Crystal & Symmetry & Case & Method & Result \\
\hline
L12 AuCu3 & Pm-3m & - & HSE06 hybrid DFT & lowest optical phonon at the zone centre (negative if imaginary) 121.8 cm⁻¹ \\
YAgS2 & P2/m & - & r2SCAN meta-GGA & lowest optical phonon at the zone centre (negative if imaginary) 29.07 cm⁻¹ \\
LiI & P-3m1 & +1% uniaxial deformation along [1-100], cell otherwise fixed & vdW-DF2 & lowest optical phonon at the zone centre (negative if imaginary) 45.46 cm⁻¹ \\
Ti2TaSb & P4/mmm & - & DFT-LDA & lowest optical phonon at the zone centre (negative if imaginary) 126.5 cm⁻¹ \\
Ga2In3N5 & R3m & - & DFT (PBEsol) & lowest optical phonon at the zone centre (negative if imaginary) 55.10 cm⁻¹ \\
Ca2SrZr2O7 & I4/mmm & - & r²SCAN+D3(BJ) & lowest optical phonon at the zone centre (negative if imaginary) -121.2 cm⁻¹; mean electronic relative permittivity 4.012; long-wavelength refractive index (mean over directions) 2.003; birefringence (extraordinary less ordinary index) 0.034 \\
Hf2GaSb3 & P-4m2 & pressure: 6 GPa & r2SCAN meta-GGA & lowest optical phonon at the zone centre (negative if imaginary) 83.51 cm⁻¹ \\
In3AlSb3As & Cm & ε_[100] = -0.5%, uniaxial & r2SCAN meta-GGA & lowest optical phonon at the zone centre (negative if imaginary) 48.41 cm⁻¹ \\
GaAl3N4 & R-3m & -0.75% uniaxial strain along [1-100] & DFT (PBEsol) & lowest optical phonon at the zone centre (negative if imaginary) 148.9 cm⁻¹; mean lattice thermal conductivity at 300 K 20.08 W/(m K); lattice thermal conductivity across the c axis at 300 K 24.15 W/(m K); lattice thermal conductivity along the c axis at 300 K 11.93 W/(m K); mean lattice thermal conductivity at 300 K with a single isotope of each element 20.20 W/(m K) \\
MgScCuZn & F-43m & - & DFT (PBEsol) & lowest optical phonon at the zone centre (negative if imaginary) 108.3 cm⁻¹ \\
InAlTe2 & I4/mcm & - & DFT (PBEsol) & lowest optical phonon at the zone centre (negative if imaginary) -30.43 cm⁻¹ \\
SrMgPdGe2 & I-4m2 & +1.5% shear strain between [100] and [001] & PET-OMat-S (machine-learned potential) & lowest optical phonon at the zone centre (negative if imaginary) 85.56 cm⁻¹ \\
ScZrN & P-6m2 & - & HSE06 hybrid DFT & lowest optical phonon at the zone centre (negative if imaginary) 51.10 cm⁻¹ \\
CoCu8 & I4/mmm & using the CoNi8 cell parameters & r2SCAN meta-GGA & lowest optical phonon at the zone centre (negative if imaginary) 167.8 cm⁻¹ \\
Ba2Al & I4/mmm & - & HSE06 hybrid DFT & lowest optical phonon at the zone centre (negative if imaginary) 61.88 cm⁻¹ \\
TiSiO4 & Cmmm & - & rigid-ion Morse (force field) & lowest optical phonon at the zone centre (negative if imaginary) 39.65 cm⁻¹ \\